Calculated properties

Calculations on Y2Rh2Sb (Immm) with PET-OMat-S (machine-learned potential) yield a G<sub>H</sub> of 31.90 GPa, a modulus of elasticity (Hill average) of 86.81 GPa, a VRH Poisson's ratio of 0.361, a polycrystalline longitudinal sound velocity of 4.317 km s⁻¹, a polycrystalline transverse sound velocity of 2.015 km s⁻¹ and a Debye temperature derived from elastic moduli of 243.4 K.
Calculations on Cu<sub>3</sub>ScAl<sub>2</sub>O<sub>6</sub> (C2/m) with r2SCAN yield a G<sub>H</sub> of 72.18 GPa, a modulus of elasticity (Hill average) of 190.2 GPa, an ω<sub>max</sub>(Γ) of the simulation cell of 752.5 cm^-1, an alloy formation enthalpy from the R-3m parent compounds CuAlO<sub>2</sub> and CuScO<sub>2</sub> of 36.85 meV per atom, a VRH Poisson's ratio of 0.317 and a polycrystalline longitudinal sound velocity of 7.395 km s⁻¹.
With PET-OMat-S (machine-learned potential), we obtain for ScBiO4 (C2/c) a G<sub>H</sub> of 49.12 GPa, a modulus of elasticity (Hill average) of 127.9 GPa, a VRH Poisson's ratio of 0.302, a polycrystalline longitudinal sound velocity of 4.960 km s⁻¹, a polycrystalline transverse sound velocity of 2.640 km s⁻¹ and a Debye temperature derived from elastic moduli of 378.6 K.
With SevenNet-0 (machine-learned potential), we obtain for HfIr<sub>5</sub>Al<sub>4</sub> (P4/mmm) a G<sub>H</sub> of 28.98 GPa, a modulus of elasticity (Hill average) of 83.33 GPa, a C<sub>11</sub> of 239.5 GPa, a C<sub>12</sub> of 217.6 GPa, a C<sub>13</sub> of 209.7 GPa and a C<sub>33</sub> of 263.3 GPa.